Simulation summary

r2SCAN+rVV10, from the Fermi surface predicts that tetragonal InSnBi in I4<sub>1</sub>md has a mean plasma frequency of 1.68 eV. r2SCAN meta-GGA predicts that Ir5Sn7 in P-4n2 (wavelength: 633, thickness: 10) has a mean absorption of a small sphere in water from 400 to 700 nm of 10.0 μm² per μm³, a mean absorption of a small sphere in water from 700 to 1350 nm of 5.5 μm² per μm³ and a mean ε2 of the transitions between bands from 800 to 2500 nm of 15.7. DFT (PBEsol) gives the orthorhombic ZrPdSb(2 1 0) surface in Pnma a surface energy of 1.2 J/m². r2SCAN, from the optical spectrum predicts that α-Ta<sub>2</sub>C in P-3m1 has a plasma energy of the free electrons of 3.85 eV. HSE06 hybrid DFT predicts that hexagonal NaBeAs in P6<sub>3</sub>/mmc has a theoretical band gap of 2.0 eV. r2SCAN meta-GGA predicts that cubic In<sub>3</sub>Ga<sub>5</sub>O<sub>12</sub> in Ia-3d has an electrons' distance to the next band at their edge of 2.65 eV, a holes' least distance to the next band, among the states near their edge of 0.00 eV, a hole mass in the lightest direction of 8.01 mₑ, a hole mass in the heaviest direction of 8.01 mₑ, a distance from the holes' edge to the other spin's of 0.00 eV and a holes' distance to the next band at their edge of 0.02 eV. r2SCAN+rVV10 gives tetragonal BaAg<sub>2</sub>SiS<sub>4</sub> in I-42m a lowest optical vibration at Γ of 9 cm⁻¹, a highest vibration at Γ, with the longitudinal shift of 542 cm⁻¹ and a largest principal static permittivity of 10.1. r2SCAN meta-GGA gives the (001) surface of HfZr2N in C2221 a surface energy of 2.2 J/m². r2SCAN meta-GGA gives Ni3In in P63/mmc a density of 9.52 g/cm³, an energy above competing phases of 54 meV/atom, a cohesive energy of 4.13 eV/atom and a states at Fermi level of 0.64 per eV per atom. HSE06 hybrid DFT predicts that orthorhombic MgZnSnO<sub>4</sub> in Imma has a theoretical band gap of 4.0 eV. r2SCAN meta-GGA predicts that the trigonal LaIr<sub>2</sub>O<sub>6</sub>(2-1-12) surface in P-31m has a surface energy of 1.2 J/m². r2SCAN meta-GGA gives half-Heusler YPdSb in F-43m a bulk modulus of 96 GPa.